DFT results

* NbGeSb [No. 129]: r2SCAN phonon-limited resistivity at 300 K along the best direction in r2SCAN 32.74 μΩ cm, ratio of the highest to the lowest resistivity by direction in r2SCAN 1.63, phonon-limited resistivity at 77 K by Ziman's formula in r2SCAN 5.00 μΩ cm, rise of the phonon-limited resistivity with temperature at 300 K in r2SCAN 0.372 % per K, Drude lifetime of the electrons at 300 K in r2SCAN 27.5 fs, plasma energy in r2SCAN 2.18 eV